| Compound | Symmetry | System | Method | Remark | Result |
|---|---|---|---|---|---|
| α-cristobalite SiO2(101) with 4.9 OCH3 per nm² | - | etch step (*O)3Si(OCH3) + HF(g) → (*O)3SiF + CH3OH(g) (HF replacing OCH3), 1.63 nm² cell | r2SCAN+rVV10 | - | equilibrium length of the product's new Si-F bond 1.58 angstrom |
| Ru2Al3 | I4/mmm | Y on Al's site, the lowest of the inequivalent sites, rich limits set by the pure elements or spontaneous vacancies, ignoring other compounds | r2SCAN | not checked against measurements | heat of solution of bulk yttrium at the Ru-rich limit 0.32 eV; heat of solution of bulk yttrium at the Al-rich limit 1.60 eV |